Computed values

formula; space group; theory; effective e_33 along the optimum direction [C/m²]; maximum d_33 over all directions [pC/N]; maximum shear piezoelectric coefficient d [pC/N]; magnitude of d_h [pC/N]; largest longitudinal piezoelectric voltage constant [mV m/N]; highest thickness coupling coefficient k_t² [%]
BaGa12O19; P63mc; DFT (r2SCAN); 0.91; 3.9; 3.6; 2.6; 28.0; 2.2
MgTi2VO6; R3; r2SCAN+U and HSE06; 2.97; 15.5; 31.2; 6.9; 55.6; 11.9
PtFeTi2Sb2; I-42d, tetragonal; DFT (r2SCAN); 1.78; 13.5; 31.5; 0.0; 41.6; 4.3
Na4SnO3; Cc; DFT (r2SCAN); 0.51; 10.3; 11.3; 4.2; 142; 5.6
Sr3SnSe4; Pmm2; r2SCAN+rVV10 and r2SCAN; 0.96; 10.5; 23.3; 6.4; 61.3; 3.6
WFeLaCaO6; P1, triclinic; r2SCAN+U and HSE06; 0.24; 2.7; 4.8; 1.0; 11.9; 0.1
La2Mo2O9; P1; DFT (r2SCAN); 1.25; 11.5; 19.5; 7.3; 53.5; 4.1
MgCaBaAs2; Cmc21, orthorhombic; r2SCAN+rVV10 and r2SCAN; 0.60; 13.1; 20.3; 4.3; 76.7; 3.5
TaSnScO6; P42nm, tetragonal; DFT (r2SCAN); 0.36; 1.2; 2.3; 1.7; 6.1; 0.2
Tb4Na5Si4O16F; I-4, tetragonal; DFT (r2SCAN); 0.16; 1.8; 7.3; 0.0; 17.5; 0.1
BeCd4S5; I-4, tetragonal; DFT (r2SCAN); 0.31; 4.8; 8.3; 0.0; 57.4; 1.1
HfMgO3; R3c, rhombohedral; DFT (r2SCAN); 0.45; 3.1; 7.4; 3.2; 21.1; 0.4
brownmillerite-type Fe2Sr2O5; Ima2, orthorhombic; r2SCAN+U and HSE06; 0.56; 4.6; 8.9; 1.0; 24.0; 0.8
wurtzite-stannite SnZnCu2S4; -; DFT (r2SCAN); 0.27; 2.8; 4.3; 0.6; 26.2; 0.4
TiAg3F7; R3m, rhombohedral; DFT (r2SCAN); 0.26; 7.3; 14.3; 0.7; 79.8; 0.8